Formula, Symmetry, System, Method, Volume [Å³/atom]
LaZrPd2Sb2, P-3m1, -, r2SCAN+SOC, 23
Mo1 Si2 Ti2, "C2/m, monoclinic", -, r2SCAN+SOC, 15
As1 Ga2 In2 N3, "Cm, monoclinic", -, HSE06, 16
Ge1 Si1, "P-6m2, hexagonal", at 1.5 GPa, Tersoff (force field), 21
Hf1 O3 Zn1, "R-3, rhombohedral", -, r2SCAN+rVV10, 11
ScNbS4, P2/c, -, r2SCAN+SOC, 20
Al1 In1 Pd2, "P4/mmm, tetragonal", -, N12, 16
Au2 Ga1 La1 Zn1, "F222, orthorhombic", -, GGA-PBEsol, 20